DFT results

Task: estimate the transition-state theory on ωB97M-V//r²SCAN+rVV10 result for the reaction MoO2Cl* + H2 → (MoO2Cl·H2)* (with its H-H bond parted) on hydroxylated monoclinic ZrO2(-111), with 4.5 bridging OH per nm², carrying the product of O-H* + MoO2Cl2 → O-MoO2Cl* + HCl (1.33 nm² cell, gas at 10 Pa) (remark: not checked against measurements; a structure isn't fully relaxed; the precursor's own reaction is doubtful; the product can fall back, so it assumes a further step that takes 1 s; with estimated vibrations).
Answer: log10 of the net rate per site in s⁻¹ at 150 °C, for this reaction in the absence of competing ones -18.8, log10 of the net rate per site in s⁻¹ at 250 °C, for this reaction in the absence of competing ones -14.7, log10 of the net rate per site in s⁻¹ at 350 °C, for this reaction in the absence of competing ones -11.9 and log10 of the net rate per site in s⁻¹ at 450 °C, for this reaction in the absence of competing ones -9.9

Task: estimate the transition-state theory on rev-vdW-DF2//r²SCAN+rVV10 result for the reaction Mo(CO)6 → Mo(CO)5* + CO* at a full inhibitor layer of aniline (bound by aniline → C6H6N* + ½ H2; 2.6 per nm²) on clean molybdenum (110) surface (10 Pa gas pressure, 1.54 nm² cell) (remark: not checked against measurements; with estimated vibrations).
Answer: kB T² d ln k/dT for the reaction from the adsorbed state at 250 °C 1.30 eV, log10 of the forward rate constant from the adsorbed state (s⁻¹) at 250 °C -3.6, common logarithm of the rate coefficient for the reverse process (per second) at 250 °C -2.6 and decadic logarithm of the reaction probability per incident molecule at 250 °C -17.0

Task: estimate the HSE06 result for P_i in wurtzite BeO (remark: a lower state may be missing; the host's gap may be too narrow; this method missed its lab check).
Answer: (+1/0) donor level above the valence band 4.26 eV, (+1/0) donor level below the conduction band 5.30 eV, (0/-1) acceptor level above the valence band 5.60 eV and (0/-1) acceptor level below the conduction band 3.97 eV

Q: What does HSE06 give for C on O's site next to C on O's site in monoclinic HfO2 in P21/c (charge -1, spin 1/2, on the O site with 4 Hf at a mean 2.20 Å and the O site with 3 Hf at a mean 2.08 Å, about C1 symmetry, nucleus: C with 1 C at 1.47 Å and 3 Hf at 2.14 to 2.23 Å, part of the defect and with the most spin)?
A: The ¹³C Fermi contact term a is 25.1 MHz, the ¹³C anisotropic hyperfine parameter b (A∥ = a + 2b) is 33.2 MHz, the integrated spin magnetization in the atom's Voronoi volume is 0.408 electrons, the spin-up minus spin-down s occupation in the atom's PAW sphere is 0.010 electrons and the integrated p spin density inside the atomic PAW sphere is 0.179 electrons.

Q: What does ωB97M-V//ωB97X-D3(BJ) give for H⁺ elimination from AlH(NH3)⁺ in vacuum to yield Al(NH3) (remark: not checked against measurements; a structure keeps a stray imaginary mode)?
A: The reaction energy for dissociation at 0 K is 10.00 eV.

Q: What does harmonic transition-state theory on r²SCAN+rVV10//rev-vdW-DF2 give for the surface reaction CH2CH* + O* ⟶ CH2C* + OH* on the Ru(10-11) slab (remark: the same calculation in rev-vdW-DF2 missed its lab check on barriers)?
A: The log10 of the forward rate constant in s⁻¹ at 200 °C, per site at unit coverages is 2.0, the log10 of the forward rate constant in s⁻¹ at 300 °C, per site at unit coverages is 4.1, the log10 of the forward rate constant in s⁻¹ at 400 °C, per site at unit coverages is 5.5 and the log10 kb (s⁻¹ per site, unit coverages) at 300 °C is 2.8.

Q: What does harmonic transition-state theory on optB88-vdW//rev-vdW-DF2 give for the dissociation of adsorbed AlH2(acac) into adsorbed AlH2 and adsorbed acac on Al/Sc-terminated Al3Sc(111) (acac: acetylacetonate) (remark: the same calculation in rev-vdW-DF2 missed its lab check on barriers)?
A: The log10 k_fwd (s⁻¹) at 200 °C is 9.9, the log10 k_fwd (s⁻¹) at 300 °C is 10.5, the log10 k_fwd (s⁻¹) at 400 °C is 10.9, the log10 kb (s⁻¹ per site, unit coverages) at 300 °C is 9.1 and the log10 of the probability of reaction per surface impingement from the gas at 300 °C is 0.0.

Task: estimate the HSE06 + Boltzmann transport with a constant mean free path result for monoclinic Rh2Ga9 in P21/c (r2SCAN-relaxed structure, b < a < c) (remark: the same calculation in r2SCAN missed its lab check).
Answer: low-field ordinary Hall constant at 295 K, averaged over field directions (positive if hole-like) 2.05 ×10⁻¹⁰ m³/C

Q: What does r²SCAN+rVV10 give for the reaction Mg-O + H2O → Mg-OH + H-O of one molecule with one Mg-O bond in amorphous MgAl2O4 (at one 2.05 Å bond picked as typical, with the attacked Mg bonded to 5 O, and the leaving O to 3 Al and 1 Mg at angles of 96°, 111° and 114° to the bond, with the molecule beside it, before it reacts) (remark: a learned potential made the glass; other bonds change too)?
A: The attacked-Mg Bader charge is 1.68 e, the net Bader charge on the departing O is -1.61 e, the Bader charge of the oxygen from the molecule is -1.43 e and the atoms-in-molecules (AIM) net charge of the transferred hydrogen is 0.64 e.

Q: What does r²SCAN+rVV10 give for the reaction O-SiMe2(NMe2)* + H2 → O-SiHMe2* + HNMe2 (co-reactant's ligand exchange; following O-H* + SiMe2(NMe2)2 → O-SiMe2(NMe2)* + HNMe2; the grafted Si is bonded to one O of the surface) on α-cristobalite SiO2(101) with 4.9 single silanols per nm² (1.63 nm² cell)?
A: The ZPE shift of the forward reaction barrier, from the adsorbed state is 0.04 eV, the ZPE correction to the apparent activation barrier, measured from the separated reactants is 0.10 eV, the ZPE(adsorbed state before reaction) − ZPE(separated reactants) is 0.07 eV and the zero-point energy correction to the reaction energy from the separated reactants to the separated products is 0.27 eV.

Q: What does HSE06-D3(BJ)//r²SCAN+rVV10 with a ωB97M-V cluster correction give for the reaction AsH3(g) + Cl* → AsH2* + HCl(g) (exchange with a surface group; the two bonds swap partners) at a surface Ge atom on Cl-passivated Ge(111) (surface cell area 1.25 nm²) (remark: not checked against measurements)?
A: The adsorption energy of the reactant before it reacts (negative values mean binding) is -0.15 eV, the reaction energy from separated reactants to separated products is -0.15 eV, the pre-desorption reaction energy, from separated reactants to adsorbed products is -0.32 eV and the desorption energy of the gaseous product is 0.17 eV.

Task: estimate the LAK on r²SCAN geometries result for an O atom (neighbours Ga at 1.83 Å (which has 4 O), Zn at 1.91 Å (4 O), In at 2.16 Å (5 O); 2.75 Å from the defect) at an O vacancy holding two H (charge +1; as two H on metals; the missing O was bonded to 1 In, 1 Ga and 2 Zn; nearest metals Ga at 1.7 Å, Zn at 1.9 Å, Zn at 2.3 Å, In at 2.8 Å and Zn at 3.5 Å) in amorphous oxide with a metal composition of In:Ga:Zn = 1:3:2 (remark: a learned potential made the glass; this form is never the stable one in HSE06).
Answer: Fermi contact coupling A_iso of ¹⁷O -10.3 MHz, ¹⁷O HFC tensor principal value of least magnitude -5.9 MHz, principal ¹⁷O hyperfine coupling constant of intermediate magnitude -6.0 MHz and principal value of A(¹⁷O) with the largest magnitude -19.0 MHz